Simulation summary

When Hf1 Rh2 Ti1 [No. 123] is calculated with DFT (r2SCAN), the bare intraband plasma frequency ħω_p is 5.81 eV, the lowest unscreened intraband plasma energy over electric-field directions is 5.25 eV, the energy of the lowest plasmon mode is 12.56 eV, the percentage of solar radiation absorbed by an opaque slab is 42 %, the T$_{vis}$ of a 10 nm film is 28 % and the bandwidth of hyperbolic dispersion is 0.00 eV.